* NiSi (space group No. 71): HISS (remark: doubtful: it relaxed to a cell whose proportions differ from the given one's by over 8%) theoretical band gap 0.00 eV; vs experiment: NiSi (Pnma): band gap 0 eV (metallic, no gap)
* Zn$_{3}$HgS$_{2}$Se$_{2}$ (space group No. 35): HISS hole conductivity effective mass (directional harmonic mean) 0.350 m_e, polycrystalline shear modulus in the Voigt-Reuss-Hill approximation 28.94 GPa, aggregate Young's modulus Y (VRH) 76.38 GPa, Poisson's ratio ν$_{H}$ in the Hill approximation 0.320, longitudinal wave speed c$_{L}$ in a polycrystal 4.370 km/s, transverse acoustic velocity v$_{T}$ in polycrystalline form 2.251 km/s
* CdAg$_{2}$GeSe$_{2}$Te$_{2}$ (space group No. 5), uniaxial strain ε = +1% along [010]: HSE06 theoretical E$_{g}$^dir 0.721 eV
* BaMg3S4 (space group P63/mmc): optB88-vdW hole conductivity effective mass (directional harmonic mean) 0.441 m_e
* CoMn$_{2}$Ge (space group No. 216), strained +3% in shear between [110] and [001]: PBEsol (remark: doubtful) theoretical band gap 0.00 eV
* Cs$_{2}$P$_{2}$SO$_{5}$ (space group No. 44): SevenNet-l3i5 (machine-learned potential) volume per atom 25.2 Å^3/atom
* HfGe (space group No. 225): r2SCAN E$_{form}$ -0.69 eV/atom
* ScCsTe$_{2}$ (space group No. 166): PBEsol theoretical E$_{g}$^dir 1.228 eV